First-principles data

r2SCAN+rVV10 gives LaCdSbO (P4/nmm) a volume per atom of 23 A^3/atom. r²SCAN predicts that orthorhombic Mg₂SiN₃ (Cmc2₁, orthorhombic) has a volume per atom of 11 A^3/atom. r²SCAN gives Rb2VO2(AsO4) (P21) a volume per atom of 20 A^3/atom. r2SCAN+U gives triclinic Cs₃NiO₄ (P1̄, triclinic) a volume per atom of 23 A^3/atom.